When Te on Si's site next to interstitial N in diamond cubic Si (Fd-3m) (charge +1, atom: N with 3 Si at 1.71 to 1.76 Å, part of the defect) is calculated with HSE06 ΔSCF on r²SCAN geometries (remark: such values missed their lab check; one k-point can split like atoms by about 0.3 eV), the N 1s BE shift referenced to the nitrogen-on-silicon defect with charge -1 is -0.23 eV.
We ran r²SCAN ΔSCF on N on the B site in c-BN (charge 0, atom: N with 3 B at 1.46 Å, 2.3 Å from the defect) (remark: such values missed their lab check) and found that its change in nitrogen 1s binding energy from its perfect-crystal value is -2.66 eV, its initial-state contribution to the N 1s core-level shift relative to the perfect crystal is -2.81 eV and its final-state contribution to the N 1s core-level shift relative to the perfect crystal is 0.15 eV.
When an N atom (in C5H15N2Si; bonded to 2 C and Si, and to Mo of the surface) of reacted SiMe2(NMe2)2 (split into C5H15N2Si (on Mo) and CH3 (on Mo)) on bare Mo(110) surface (coverage 0.89 × 10¹⁴ cm⁻²) is calculated with r²SCAN ΔSCF on r²SCAN+rVV10 geometries (remark: not checked against measurements; other products may be lower), the N 1s core-level shift relative to N bonded to 2 C and Si in gas-phase SiMe2(NMe2)2 after adding the work function of the adsorbate-free surface is 0.09 eV, the initial-state part of the N 1s shift (relative to N bonded to 2 C and Si in gaseous SiMe2(NMe2)2, after adding the adsorbate-free surface's work function) is 2.69 eV and the final-state (screening) part of the N 1s shift (relative to N bonded to 2 C and Si in gaseous SiMe2(NMe2)2, after adding the adsorbate-free surface's work function) is -2.60 eV.
We ran r²SCAN ΔSCF on a Zr substitutional on Si in beta-Si3N4 (charge 0, atom: N with 2 Si at 1.68 to 1.69 Å and 1 Zr at 2.00 Å, 2.0 Å from the defect) (remark: such values missed their lab check) and found that its N 1s binding energy shift with respect to the corresponding site in the pristine bulk is -0.83 eV, its N 1s XPS chemical shift vs. the mean of all nitrogen sites in the defect-free crystal is -1.13 eV, its initial-state term of ΔEB(N 1s) (defective minus perfect crystal, same site) is -0.60 eV and its ΔEB(N 1s) due to final-state effects (vs. the same site in the pristine host) is -0.23 eV.